DFT results

According to r²SCAN, tetragonal Al<sub>2</sub>PSb (space group P-4m2, tetragonal) (remark: doubtful: it includes the strain energy of another functional's geometry) has a ΔH<sub>mix</sub> relative to AlP (F-43m) and AlSb (F-43m) of 76.63 meV atom⁻¹.